First-principles data

amorphous GeSiO4 on GaN was studied in dielectric-dependent PBE0 (remark: a learned potential made the glass), where its computed dielectric film band gap (Eg) equals 8.22 eV.